Simulation summary

monoclinic Ge$_2$Bi$_3$SbTe$_8$ in Pm was studied in DFT-LDA (remark: doubtful: it includes the strain energy of another functional's geometry), where its heat of formation equals -0.1 eV atom⁻¹.
A two-dimensional (2D) nanosheet of TiSSe was studied in GGA-PBE, where its WF equals 5.5 eV.
A (0001)-oriented surface of heazlewoodite (trinickel disulphide) (thickness t = 14.0 Å) was studied in GGA-PBE (remark: doubtful: it includes the strain energy of another functional's geometry), where its surface energy per unit area equals 1.2 J/m².
Within PET-OMat-S (machine-learned potential), tetragonal LaPd$_2$Sb$_2$ in P4/nmm is found to have a volume of 23 Å3/atom.
A neutral As vacancy (next to 1 Al) in Ba3AlAs3 in Cmce (28-atom cell) was studied in GGA-PBE, where its average outward breathing displacement of the defect's nearest neighbours equals -0.022 angstrom and its greatest distance moved by any host atom equals 0.160 angstrom.
Within r²SCAN, a neutral v$_\text{Co}$ center in cubic cobalt sulfoantimonide (CoSbS) in P2$_1$3 (24-atom supercell, referenced to the pure elements) is found to have an E$_f$ of 2.4 eV.
Within r²SCAN, a neutral P$_\text{N}$ center in trigonal In$_3$NPAs in P3m1 (simulation box of 24 atoms) is found to have an electronic DOS in a window of about ±0.4 eV centered on the Fermi energy of 0.076 states/eV per atom.
Within PBE0@PBE, the (11-20) surface of K4ZnAs2 in R-3m (8.5 Å film) is found to have an electron affinity of 2.2 eV.